Computed values

C20H28N2O4 (P-1, triclinic) was studied in r2SCAN+rVV10, where its electron effective mass at 4° from the b axis equals 0.92 mₑ, its electron mass in a direction 5° away from the perpendicular to the b–c plane equals 5.7 mₑ and its electron effective mass along a direction 2° from the reciprocal axis c* equals 18 mₑ. Within DFT-r2SCAN, Pd3NiS4 (P4_2/m, tetragonal) is found to have an effective mass of electrons in the (001) plane of 0.45 mₑ and a c-axis electron effective mass of 1.2 mₑ. Within r2SCAN+rVV10, C6H13N15O5 (P-1) is found to have a me* at 2° from [1−10] of 13 mₑ, a me* at 6° from [111] of 27 mₑ and a me* at 15° from [11−1] of 47 mₑ. Within r2SCAN+U, Mn8O21 (P-1, triclinic) is found to have an electron effective mass in a direction tilted 3 degrees from the a axis of 31 mₑ. Within r2SCAN+rVV10, α-palladium dichloride is found to have a c-axis electron effective mass of 0.46 mₑ, a me* along b of 1.1 mₑ and an electron effective mass along [100] of 6.4 mₑ. TlCrF3 (P4/mbm) was studied in r2SCAN+U, where its effective mass of electrons in the (001) plane equals 0.59 mₑ and its c-axis electron effective mass equals 0.51 mₑ. Pb2BaBr6 (P-31m, trigonal) was studied in r2SCAN+rVV10, where its effective mass of electrons in the (001) plane equals 0.49 mₑ and its c-axis electron effective mass equals 1.2 mₑ. Within r2SCAN+rVV10, C15H17N3O2 (P21) is found to have an electron mass in a direction 12° away from the perpendicular to the b–c plane of 2.0 mₑ, a me* along b of 3.3 mₑ and an effective electron mass at 12° to the c direction of 3.5 mₑ.